Calculated properties

GGA-PBEsol run on ZnAl₂O₄ (Cmcm) finished: me* = 0.33 mₑ
r²SCAN run on Yb₂O₂Se (P-3m1), pressurized to 3 GPa (remark: doubtful) finished: me* = 0.61 mₑ
GGA-PBEsol run on MgCd₃S₂Se₂ (R3m) finished: me* = 0.11 mₑ
GGA-PBEsol run on Ag₃HfF₇ (Cm), ε_[100] = +1.2%, uniaxial finished: me* = 0.65 mₑ